Simulation summary

Task: estimate the r2SCAN+rVV10 result for GaAu3ZnSe4 [P2/m, no. 10].
Answer: density 8.16 g/cm³, energy above competing phases 61 meV/atom, cohesive energy 3.35 eV/atom and states at Fermi level 0.14 per eV per atom

Q: What does PBEsol+DMFT at 600 K with a fixed double counting give for Al8Fe2Cr2Y [Fmmm, no. 69] (double counting: fixed, bands: pbesol, kelvin: 600)?
A: The magnetic ions' share of the states at the poorer edge of the gap by DMFT, taken as 0 if there is no gap or a wide band sets it is 0.00 %.